Simulation summary

Compound, Symmetry, Functional, Remark, Calculated band gap [eV], measured
AgSe4, P21/c, DFT-HSE06, -, 0.00, -
monoclinic PaBiS3, P21/m, DFT-HSE06, -, 0.43, -
orthorhombic perovskite CeBaO3, Pnma, DFT-r2SCAN, -, 2.51, "optical gap 3.1 eV (powder, onset of absorption edge, air-annealed, optical transmission)"
trigonal BiGeSbO6, P-31c, DFT-HSE06, -, 3.73, -
monoclinic ordered Ba3Sb0.5AsP0.5, P21/c, DFT-HSE06, -, 1.36, -
tetragonal Cu2YO4, I41/a, DFT-HSE06, -, 1.85, -
orthorhombic NbTiO4, Cmmm, r2SCAN+U, -, 0.00, -
monoclinic Fe2LaCaO6, P21/m, r2SCAN+U, -, 0.00, -
trigonal Er2CI2, P-3m1, DFT-HSE06, 4f levels left out, 1.06, -
C16H20INO2, P-1, DFT-HSE06, -, 2.42, -
triclinic CaFeVP4O14, P1, DFT-HSE06, -, 2.36, -
monoclinic Fe2CuBa2F14, C2/c, DFT-HSE06, -, 0.13, -
orthorhombic Co2NiO4, Imma, DFT-HSE06, -, 0.84, -
RbKCo2Se4, C2, r2SCAN+rVV10, -, 0.00, -
orthorhombic NpPm2N4, Pbam, DFT-r2SCAN, 4f levels left out, 1.02, -
monoclinic La6As2N, P21/c, r2SCAN+rVV10, -, 0.00, -
orthorhombic LaSrO2I, Cmcm, DFT-HSE06, -, 4.56, -
Li2BeGeS4, I-4, DFT-HSE06, -, 3.89, -
monoclinic Mn3Rb2O4, C2/c, DFT-HSE06, -, 2.24, -
chalcostibite CuSbS2, -, DFT-HSE06, -, 1.62, "optical gap 1.5 eV (surface oxidised to antimony oxide, optical measurements)"
orthorhombic Ti3LaBa2O9, Cmmm, DFT-HSE06, -, 0.00, -
KTmCdBr6, P-31c, DFT-HSE06, 4f levels left out, 4.73, -
orthorhombic Fe2NiTe2, Ibam, DFT-HSE06, -, 0.43, -
Hf2AlBi3, P-4m2, DFT-r2SCAN, -, 0.00, -